Computed values

When the conversion of adsorbed 1,3-cyclohexadiene into cyclo[CH$_{2}$CHCHCHCHCH]* and H* on Ru(0001) precovered with 2.9 PF$_{3}$/nm² (1.02 nm² cell, chd: 1,3-cyclohexadiene) is calculated with harmonic transition-state theory on rev-vdW-DF2 (remark: this method missed its lab check on clean surfaces' barriers; any barrier to entering the layer is left out; may be too fast, as any rise to the separated fragments isn't counted), the common logarithm of the reaction probability per surface collision from the gas phase at 300 °C, layer blocking not included is 0.0.
We ran harmonic transition-state theory on optB88-vdW//rev-vdW-DF2 on the decomposition of surface-bound (CH3)2NNH2 to surface-bound CH3N(CH2)NH2 and H on Mo(110) with 10.7 coadsorbed F atoms per nm² (lateral cell area: 1.12 nm²) (remark: the same calculation in rev-vdW-DF2 missed its lab check on clean surfaces' barriers; the layer has a lower arrangement that the search missed; the barrier may be too high, as the path starts above the reactants' lowest state; the layer rearranges into a higher form than its reference, and a lower one may exist; any barrier to entering the layer is left out; may be too fast, as any rise to the separated fragments isn't counted) and found that its common logarithm of the reaction probability per surface collision from the gas phase at 300 °C, layer blocking not included is 0.0.
When cleavage of N$_{2}$H$_{4}$* to 2 NH$_{2}$* on Ir(111) at 1.9 EtCp nm⁻² precoverage (surface cell area 1.61 nm²) is calculated with harmonic transition-state theory on rev-vdW-DF2 (remark: this method missed its lab check on clean surfaces' barriers; any barrier to entering the layer is left out), the common logarithm of the reaction probability per surface collision from the gas phase at 300 °C, layer blocking not included is 0.0.